First-principles data

Within DFT (PBEsol), AgWTaTi (P4mm, No. 99) (cell parameters taken from TiTaWRu) is found to have a resistivity times mean free path, ρλ (in the basal plane) of 8.647 10⁻¹⁶ Ω m² and a resistivity times mean free path, ρλ (along c) of 7.679 10⁻¹⁶ Ω m².
AlInCu2S4 (I-42m, No. 121) was studied in r²SCAN+D3(BJ)-ATM, where its formation energy equals -0.85 eV per atom.
Within HSE06 hybrid DFT, Al3NiPtRh (P3m1, No. 156) is found to have a computed band gap of 0.00 eV.
CuCo2Zr2 (Immm, No. 71) was studied in r2SCAN meta-GGA, where its volume equals 15.2 Å³ per atom.
Within r2SCAN meta-GGA, Lu2ZrP3 (I4/mmm) is found to have a volume of 20.0 Å³ per atom.
Ge7S5SeTe (R3m, No. 160) was studied in MACE-MPA-0 (machine-learned potential) (remark: without LO-TO splitting), where its highest zone-center phonon equals 262 cm⁻¹.
Within PET-MAD-S 1.6 (machine-learned potential), MoSiN2 (P3m1, No. 156) is found to have a bulk modulus of 326 GPa.
YHgGa2Al (F222) was studied in r2SCAN meta-GGA, where its lattice constant a equals 5.953 Å, its lattice constant b equals 5.962 Å, its lattice constant c equals 11.24 Å, its density equals 7.592 g/cm³, its mean distance to the nearest neighbour equals 2.656 Å and its mean distance from Hg to its 8 nearest neighbours equals 2.818 Å.